Calculated properties

1. P on Si's site with added H near the interface of HfO2/SiO2 on Si0.75Ge0.25(001) strained to Si, d = 3.1 Å into Si0.75Ge0.25, measured from interface 1 (SiO2 on the upper (001) face of Si0.75Ge0.25): HSE (remark: one site in one model; its depth differs with its charge; this method missed its lab check) isotropic P-31 hyperfine coupling of the atom with the most spin at charge state +1 441.9 MHz